At the LAK on r2SCAN geometries level, an O atom (bonded to 4 Zn; 3.52 Å from the defect) at interstitial H (charge -1; as a hydroxyl; nearest metals Zn at 2.2 Å, Zn at 2.3 Å, Zn at 2.4 Å, Zn at 2.4 Å and Zn at 2.5 Å) in amorphous In-Zn oxide (In:Zn = 1:5) (remark: such values missed their lab check; a learned potential made the glass; metals trap two of the electrons, and in HSE06 such forms are almost never as stable as charge +1; includes a lasting rearrangement of the glass) shows a C_Q (e²qQ/h) of ¹⁷O of 2.12 MHz.
At the LAK on r2SCAN geometries level, an O atom (bonded to 3 In and 1 Zn at 2.17 to 2.27 Å) in amorphous In-Ga-Zn oxide (In:Ga:Zn = 2:1:3) (defect-free, quenched sample 4) (remark: such values missed their lab check; a learned potential made the glass) shows a C_Q (e²qQ/h) of ¹⁷O of -1.86 MHz.
According to DFT-r2SCAN, an O atom (bonded to 4 In; to 3 In without the defect; 3.18 Å from the defect) at an O vacancy (charge +2; the missing O was bonded to 3 In; nearest metals In at 1.9 Å, In at 2.1 Å, In at 3.0 Å, In at 3.6 Å and In at 3.7 Å) in amorphous indium zinc oxide with an atomic In:Zn ratio of 5:1 (remark: such values missed their lab check; a learned potential made the glass; includes a lasting rearrangement of the glass) has a C_Q (e²qQ/h) of ¹⁷O of 2.63 MHz and a quadrupolar asymmetry of 0.41.
According to LAK on r2SCAN geometries, an O atom (bonded to 2 Ga and 1 Zn; 3.97 Å from the defect) at an O vacancy (charge 0; the missing O was bonded to 1 Ga and 2 Zn; nearest metals Ga at 1.5 Å, Zn at 1.5 Å, Zn at 2.1 Å, Ga at 3.2 Å and Zn at 3.4 Å) in amorphous Ga-Zn oxide (Ga:Zn = 1:2) (remark: such values missed their lab check; a learned potential made the glass) has a C_Q (e²qQ/h) of ¹⁷O of 4.56 MHz.
At the r2SCAN with semicore states level, an O atom (bonded to 1 Ga and 2 Zn at 1.82 to 1.94 Å) in amorphous gallium zinc oxide with an atomic Ga:Zn ratio of 2:1 (defect-free, quenched sample 3) (remark: such values missed their lab check; a learned potential made the glass) shows a C_Q (e²qQ/h) of ¹⁷O of 4.14 MHz.
At the LAK on r2SCAN geometries level, an O atom (bonded to 4 In; 2.76 Å from the defect) at interstitial H (charge -1; as a hydroxyl; nearest metals In at 2.4 Å, In at 2.5 Å, In at 2.7 Å, In at 2.9 Å and In at 2.9 Å) in amorphous In2O3 (remark: such values missed their lab check; a learned potential made the glass; it may ionize in a larger cell; metals trap two of the electrons, and in HSE06 such forms are almost never as stable as charge +1; includes a lasting rearrangement of the glass) shows a C_Q (e²qQ/h) of ¹⁷O of -1.23 MHz.
At the LAK on r2SCAN geometries level, an O atom (bonded to 2 In and 1 Ga; 3.05 Å from the defect) at interstitial H (charge -1; as H on metal; nearest metals In at 1.8 Å, In at 2.1 Å, Ga at 2.7 Å, Ga at 2.8 Å and In at 3.2 Å) in amorphous 2:3:1 indium-gallium-zinc oxide (remark: such values missed their lab check; a learned potential made the glass; the structure isn't a minimum in HSE06; usually not the lowest form at this charge; includes a lasting rearrangement of the glass; the sign means little, as η is near 1) shows a C_Q (e²qQ/h) of ¹⁷O of -3.28 MHz.
According to LAK on r2SCAN geometries, an O atom (bonded to 4 Ga; 2.71 Å from the defect) at an O vacancy (charge 0; the missing O was bonded to 1 In and 2 Ga; nearest metals Ga at 1.6 Å, In at 1.7 Å, Ga at 1.9 Å, Ga at 3.0 Å and Ga at 3.4 Å) in amorphous In-Ga oxide (In:Ga = 1:2) (remark: such values missed their lab check; a learned potential made the glass; the sign means little, as η is near 1) has a C_Q (e²qQ/h) of ¹⁷O of 2.36 MHz.
At the HSE06 on r2SCAN geometries level, an O atom (bonded to 2 Ga and 1 Zn; 3.33 Å from the defect) at an O vacancy holding two H (charge +2; as one H on metal and a hydroxyl; the missing O was bonded to 2 Ga and 1 Zn; nearest metals Ga at 1.5 Å, Zn at 2.4 Å, Ga at 2.5 Å, Zn at 3.1 Å and Zn at 3.3 Å) in amorphous Ga-Zn oxide (Ga:Zn = 1:1) (remark: such values missed their lab check; a learned potential made the glass) shows a C_Q (e²qQ/h) of ¹⁷O of -4.50 MHz.
At the LAK on r2SCAN geometries level, an O atom (bonded to 2 In and 1 Ga; 3.91 Å from the defect) at an O vacancy (charge 0; the missing O was bonded to 3 Ga; nearest metals Ga at 1.5 Å, Ga at 2.0 Å, Ga at 2.1 Å, In at 3.5 Å and Ga at 3.7 Å) in amorphous In-Ga oxide (In:Ga = 1:5) (remark: such values missed their lab check; a learned potential made the glass) shows a C_Q (e²qQ/h) of ¹⁷O of 3.71 MHz.
According to HSE06 on r2SCAN geometries, an O atom (bonded to 2 In and 1 Ga; 3.79 Å from the defect) at interstitial H (charge -1; as H on metal; nearest metals Ga at 1.6 Å, In at 2.3 Å, In at 2.9 Å, In at 3.5 Å and In at 3.6 Å) in amorphous indium gallium oxide with an atomic In:Ga ratio of 2:1 (remark: such values missed their lab check; a learned potential made the glass; usually not the lowest form at this charge; includes a lasting rearrangement of the glass) has a C_Q (e²qQ/h) of ¹⁷O of 5.61 MHz.
At the DFT-r2SCAN level, an O atom (bonded to 3 Ga; 3.02 Å from the defect) at an O vacancy with one H 2.9 Å away (charge -1; as H on metal; the missing O was bonded to 3 Ga; the metals nearest to the vacant site are Ga at 1.6 Å, Ga at 1.6 Å, Ga at 2.1 Å, Ga at 3.4 Å and Ga at 3.4 Å) in amorphous gallium zinc oxide with an atomic Ga:Zn ratio of 5:1 (remark: such values missed their lab check; a learned potential made the glass; metals trap two of the electrons) shows a C_Q (e²qQ/h) of ¹⁷O of 4.78 MHz and a quadrupolar asymmetry of 0.25.
According to HSE06 on r2SCAN geometries, an O atom (bonded to 1 In and 2 Zn; to 2 In and 2 Zn without the defect; 3.73 Å from the defect) at interstitial H (charge +1; as a hydroxyl; nearest metals In at 2.6 Å, In at 2.6 Å, Zn at 2.7 Å, Zn at 2.7 Å and In at 3.0 Å) in amorphous 5:1:6 indium-gallium-zinc oxide (remark: such values missed their lab check; a learned potential made the glass) has a C_Q (e²qQ/h) of ¹⁷O of 6.25 MHz.
According to r2SCAN with semicore states, an O atom (bonded to 3 Ga at 1.88 to 1.96 Å) in non-crystalline Ga2O3 (defect-free, quenched sample 8) (remark: such values missed their lab check; a learned potential made the glass) has a C_Q (e²qQ/h) of ¹⁷O of 3.25 MHz.
According to HSE06 on r2SCAN geometries, an O atom (bonded to 1 In and 2 Ga; 2.68 Å from the defect) at an O vacancy holding one H (charge -1; as H on metal; the missing O was bonded to 3 In and 1 Ga; nearest metals Ga at 1.5 Å, In at 2.4 Å, In at 2.4 Å, In at 2.5 Å and Ga at 3.6 Å) in amorphous indium gallium oxide with an atomic In:Ga ratio of 1:1 (remark: such values missed their lab check; a learned potential made the glass; it may ionize in a larger cell; metals trap two of the electrons, and in HSE06 such forms are almost never as stable as charge +1) has a C_Q (e²qQ/h) of ¹⁷O of 4.95 MHz.
At the HSE06 on r2SCAN geometries level, an O atom (bonded to 1 In, 1 Ga and 1 Zn; 3.25 Å from the defect) at an O vacancy (charge 0; the missing O was bonded to 3 In and 1 Zn; nearest metals In at 1.9 Å, Zn at 1.9 Å, In at 2.1 Å, In at 3.2 Å and Zn at 3.5 Å) in amorphous 3:2:1 indium-gallium-zinc oxide (remark: such values missed their lab check; a learned potential made the glass; it may ionize in a larger cell) shows a C_Q (e²qQ/h) of ¹⁷O of 3.60 MHz.
According to LAK on r2SCAN geometries, an O atom (bonded to 1 Ga and 2 Zn at 1.81 to 1.98 Å) in amorphous 1:3:6 indium-gallium-zinc oxide (defect-free, quenched sample 6) (remark: such values missed their lab check; a learned potential made the glass) has a C_Q (e²qQ/h) of ¹⁷O of 3.87 MHz.
At the LAK on r2SCAN geometries level, an O atom (bonded to 3 In and 1 Zn at 2.01 to 2.30 Å) in amorphous indium zinc oxide with an atomic In:Zn ratio of 2:1 (defect-free, quenched sample 4) (remark: such values missed their lab check; a learned potential made the glass) shows a C_Q (e²qQ/h) of ¹⁷O of 2.99 MHz.
At the DFT-r2SCAN level, an O atom (bonded to 3 In and 1 Zn; 2.70 Å from the defect) at interstitial H (charge +1; as a hydroxyl; nearest metals In at 2.6 Å, Ga at 2.7 Å, In at 2.7 Å, In at 2.8 Å and In at 2.8 Å) in amorphous 3:1:1 indium-gallium-zinc oxide (remark: such values missed their lab check; a learned potential made the glass) shows a C_Q (e²qQ/h) of ¹⁷O of -2.80 MHz and a quadrupolar asymmetry of 0.53.
At the HSE06 on r2SCAN geometries level, an O atom (neighbours Ga at 1.83 Å (which has 4 O), Zn at 1.93 Å (4 O), Zn at 2.03 Å (4 O), Zn at 2.06 Å (3 O); 2.45 Å from the defect) at an O vacancy holding one H (charge +1; as H on metal; the missing O was bonded to 1 Ga and 2 Zn; nearest metals Zn at 1.7 Å, Zn at 1.9 Å, Ga at 2.4 Å, Zn at 2.8 Å and Zn at 2.8 Å) in amorphous Ga-Zn oxide (Ga:Zn = 1:5) (remark: such values missed their lab check; a learned potential made the glass) shows a C_Q (e²qQ/h) of ¹⁷O of -3.09 MHz and a quadrupolar asymmetry of 0.32.
At the LAK on r2SCAN geometries level, an O atom (bonded to 2 Ga and 2 Zn; to 2 Ga and 1 Zn without the defect; 3.16 Å from the defect) at an O vacancy holding one H (charge -1; as H on metal; the missing O was bonded to 2 In and 2 Zn; nearest metals In at 2.0 Å, Zn at 2.0 Å, In at 2.1 Å, Zn at 2.3 Å and Ga at 3.4 Å) in amorphous 2:1:2 indium-gallium-zinc oxide (remark: such values missed their lab check; a learned potential made the glass; it may ionize in a larger cell; metals trap two of the electrons, and in HSE06 such forms are almost never as stable as charge +1) shows a C_Q (e²qQ/h) of ¹⁷O of 3.44 MHz.
According to LAK on r2SCAN geometries, an O atom (neighbours Ga at 1.81 Å (which has 4 O), In at 2.10 Å (6 O), In at 2.27 Å (5 O); 3.37 Å from the defect) at an O vacancy (charge 0; the missing O was bonded to 4 In; nearest metals In at 1.8 Å, In at 1.9 Å, In at 1.9 Å, In at 3.6 Å and In at 3.7 Å) in amorphous 5:1:3 indium-gallium-zinc oxide (remark: such values missed their lab check; a learned potential made the glass) has a C_Q (e²qQ/h) of ¹⁷O of 5.31 MHz and a quadrupolar asymmetry of 0.59.
At the r2SCAN with semicore states level, an O atom (bonded to 1 In, 1 Ga and 1 Zn at 1.95 to 2.10 Å) in amorphous 1:3:2 indium-gallium-zinc oxide (defect-free, quenched sample 8) (remark: such values missed their lab check; a learned potential made the glass) shows a C_Q (e²qQ/h) of ¹⁷O of 4.74 MHz.
At the HSE06 on r2SCAN geometries level, an O atom (bonded to 4 In; 2.71 Å from the defect) at interstitial H (charge +1; as a hydroxyl; nearest metals In at 2.4 Å, In at 2.4 Å, In at 2.8 Å, In at 2.9 Å and In at 2.9 Å) in amorphous In-Ga oxide (In:Ga = 3:1) (remark: such values missed their lab check; a learned potential made the glass) shows a C_Q (e²qQ/h) of ¹⁷O of 1.57 MHz.